Calculations on GeSSe (Pmm2) with HSE06+D3 yield a calculated smallest direct gap of 1.144 eV.

With SevenNet-0 (machine-learned potential), we obtain for trigonal Sr2YS3 (P-3m1) a bulk modulus B of 54 GPa.

Calculations on a neutral vacancy on the carbon sublattice (v_C) (site 2 of 6) in trigonal Hf2Ta3VC6 (P3m1) (48-atom cell, chemical potentials of the pure elements) with PBEsol yield a ΔEf of 1.15 eV.

With v2-sregTM, we obtain for the (001) facet of orthorhombic SrMg2Pt (Cmcm) (film 16.2 angstroms in thickness) a D(E) averaged from about 0.2 eV below to about 0.2 eV above EF of 0.539 states/eV per atom.

Calculations on Hf substituting for Ta in TaW7 (Pm-3) (1 in 8) with r2SCAN (remark: doubtful) yield a D(E) averaged from about 0.4 eV below to about 0.4 eV above EF of 0.489 states/eV per atom.

With PBEsol+SOC, we obtain for substitutional niobium on the silicon site (Nb_Si) (site 2 of 4) in triclinic SiO2 (P1) (25% Nb substitution) (remark: doubtful: differences from other cells or methods may come from unequal k-meshes, smearings or other settings) a largest on-site spin moment of 0.643 μ_B.

With HSEsol, we obtain for the (11-20) facet of wurtzite CdO (P63mc) (film 3.6 angstroms in thickness) an electron affinity of 4.48 eV.

Calculations on substitutional magnesium on the indium site (Mg_In) in tetragonal Y5Ag2In (I4/mcm) (1 in every 4 substituted) with LDA yield a D(E) averaged from about 0.4 eV below to about 0.4 eV above EF of 1.293 states/eV per atom.

With r2SCAN, we obtain for the (11-20) facet of rhombohedral B4PAs2Sb (R3m) (film 6.8 angstroms in thickness) an E_surf of 1.35 J/m^2.

Calculations on substitutional scandium on the strontium site (Sc_Sr) in monoclinic SrWO4 (C2/c) (1 in every 4 substituted) with PBEsol (remark: doubtful: it relaxed to a cell whose proportions differ from the given one's by over 8%) yield a substitution energy of 1.75 eV.

With PBEsol, we obtain for tetragonal Ta5W4Zn (P4/mmm) a volume of 16.4 Å³/atom.

Calculations on monoclinic KAuBr3 (C2/m) with optB88-vdW (remark: doubtful: it includes the strain energy of another functional's geometry) yield a formation enthalpy of -1.09 eV/atom.

With r2SCAN, we obtain for monoclinic Pd4PtAg3 (Pm) a volume of 15.7 Å³/atom.

With SOGGA, we obtain for substitutional silicon on the arsenic site (Si_As) (site 3 of 3) in tetragonal U2Cu2As3O (P4/nmm) (16.7% Si substitution) a D(E) averaged from about 0.4 eV below to about 0.4 eV above EF of 1.333 states/eV per atom, a spin polarization P close to the Fermi level of 78.08 %, a total magnetization of the cell of 7.574 μ_B and a largest on-site spin moment of 2.073 μ_B.

With r2SCAN, we obtain for a neutral vacancy on the tin sublattice (V_Sn) in orthorhombic RhPtPdSn (Pmmm) (32-atom cell, chemical potentials of the pure elements) a ΔEf of 3.51 eV.

Calculations on a film, in (10-10) orientation, of MgNi2In (roughly 11 angstroms thick, using the ordered phase's crystallographic axes, outermost indium atoms replaced by aluminum) with PBEsol yield a D(E) averaged from about 0.2 eV below to about 0.2 eV above EF of 0.732 states/eV per atom.

With vdW-DF3-opt1, we obtain for rhombohedral Ni2Se3 (R-3c) a D(E) averaged from about 0.4 eV below to about 0.4 eV above EF of 0.602 states/eV per atom.

With r2SCAN, we obtain for Ru substituting for Fe in NaFeS2O8 (C2/m) (1 in 4) (remark: not the ground state) a lattice parameter a of 7.996 angstrom, a lattice constant b of 5.204 angstrom, an average bond length at the dopant site (6 nearest neighbors) of 2.036 angstrom and a lattice volume change on a per-atom basis of -0.169 %.

Calculations on substitutional vanadium on the zinc site in stannite-type Cu2ZnGeTe4 (1 in every 5 substituted) with SCAN0 yield a largest on-site spin moment of 2.267 μ_B.

Calculations on a 2D sheet of trigonal Mg2Ga2S5 (P-3m1) (2 ML) with HSE06+D3 yield a cleavage energy of 0.22 J/m^2.

With r2SCAN, we obtain for a neutral aluminum-on-ruthenium antisite defect (Al_Ru) (site 2 of 3) in triclinic Ta2Ru5Al3 (P-1) (30-atom cell, chemical potentials of the pure elements) a ΔEf of 0.90 eV.

With BEEF-vdW, we obtain for substitutional selenium on the tellurium site (Se_Te) in tetragonal Zr3Te2 (I4/mmm) (1 in every 10 substituted) a D(E) averaged from about 0.4 eV below to about 0.4 eV above EF of 0.755 states/eV per atom.

Calculations on the (100) facet of monoclinic Cu2Ge3O8 (C2/m) (film 9.6 angstroms in thickness) with HSE06 (remark: not the ground state) yield a net magnetization of 0.15 μB/atom.

Calculations on triclinic MgCoZn11 (P-1) with rev-vdW-DF2 yield a D(E) averaged from about 0.4 eV below to about 0.4 eV above EF of 0.344 states/eV per atom.

With HSE06, we obtain for CrRh3 (Pm-3m) a D(E) averaged from about 0.4 eV below to about 0.4 eV above EF of 0.759 states/eV per atom, a spin polarization P close to the Fermi level of 18.53 % and a largest on-site spin moment of 3.361 μ_B.

With HSE06, we obtain for substitutional chromium on the silicon site (Cr_Si) in ilmenite-type ZnSiO3 (R-3) (1 in every 8 substituted) (remark: doubtful: it includes the strain energy of another functional's geometry) a substitution energy of 3.07 eV.

With vdW-DF, we obtain for orthorhombic TiIr2 (Cmmm) a calculated electronic band gap of 0.00 eV.

Calculations on SrBi2O4 (C2/m) with r2SCAN0 yield a calculated width of the largest electronic gap close to EF of 4.415 eV and a calculated energy gap between occupied and unoccupied states of 4.415 eV.

With HSE06, we obtain for a neutral vacancy on the iridium sublattice (V_Ir) in tetragonal TiIrCoAl (P4mm) (simulation box of 32 atoms) a D(E) averaged from about 0.4 eV below to about 0.4 eV above EF of 0.313 states/eV per atom.

With HISS+SOC, we obtain for the (100) surface of CdHg2SeTe2 (Imm2) (4.5 Å film) (remark: doubtful: it includes the strain energy of another functional's geometry) an E_surf of 0.17 J/m^2.

With HSE06, we obtain for Ge substituting for Ga in La5Ru3Ga2 (I213) (1 in 8) a calculated energy gap between occupied and unoccupied states of 0.000 eV.

Calculations on a sheet of HfZrV2S8 (C2/m) (2 layers) with rVV10 yield a D(E) averaged from about 0.2 eV below to about 0.2 eV above EF of 0.318 states/eV per atom, a spin polarization P close to the Fermi level of 99.32 % and a largest on-site spin moment of 0.999 μ_B.